Crystal	Symmetry	System	Theory	Remark	Result	measured
ordered Hf0.5Zr0.5O2	Pc	-	DFT (PBE)	-	calculated bandgap energy 3.80 eV	-
indium mononitride	F-43m	-	GFN1-xTB (tight binding)	-	bulk modulus 78 GPa	InN (wurtzite, P63mc): bulk modulus = 125.5 GPa (X-ray diffraction)
Ca1 Cd1 S1 Se1	Pmm2	-	DFT-LDA	-	CBM effective mass 0.22 m_e	-
Al2 O6 Sr1 Ti1	P4/mmm	-	rigid-ion Morse (force field)	without LO-TO splitting	maximum zone-center phonon frequency (no LO-TO splitting) 857 cm-1	-
H12CuSnN2O6	P-1	+3% biaxial strain in the (100) plane, other dimensions held	rev-vdW-DF2	-	maximum site-projected spin moment 0.572 μB; strain energy 2.814 meV/atom; mean biaxial stress (tension positive) 2.382 GPa	-
ordered PbSe0.2Te0.8	C2/m	-	PET-OMat-S (machine-learned potential)	-	volume 34.3 A^3/atom	-
Cd1 Mg1 S3 Zn1	P3m1	-	MACE-MPA-0 (machine-learned potential)	-	volume 23.2 A^3/atom	-
S1 Se1 Ta1	P-6m2	-	DFT (PBEsol)	-	density of states within about 0.2 eV of the Fermi energy 0.790 states/eV per atom	-
SnGeO3	C2/m	-	vdW-DF-cx	-	volume 13.5 A^3/atom	-
TiSnSe4	P3m1	-	PBE+D3(BJ)	-	bulk modulus 35 GPa	-
CdZnSeTe	P3m1	+1% biaxial strain in the (0001) plane	DFT (PBEsol)	-	lattice strain perpendicular to the (0001) planes -0.689 %	-
BaH2	Pnma	-1.2% uniaxial strain along [100]	CHGNet 0.3.0+D3(BJ) (machine-learned potential)	-	strain energy 0.200 meV/atom; uniaxial normal stress (compression negative) -0.268 GPa	-
ordered AlP0.25As0.75	Cc	-	PET-OMAD-S (machine-learned potential)	-	volume 22.2 A^3/atom	-
Ga1 O8 P2 Sc1	P-4	-2% equibiaxial strain in (001)	HSEsol	doubtful: it includes the strain energy of another functional's geometry	strain energy 1.563 meV/atom	-
C3 Ge1 Sn2	P3m1	under an applied pressure of 4 GPa	rev-vdW-DF2	-	a 3.013 Å; length of lattice vector c 11.12 Å; mass density 6.573 g/cc; average nearest-neighbor distance 1.972 Å; min. C–1NN distance 1.447 Å; longest C–neighbour distance in the first coordination sphere 1.819 Å	-
Co2NiPt	I4/mmm	-	DFT (PBEsol)	-	volume 11.7 A^3/atom	-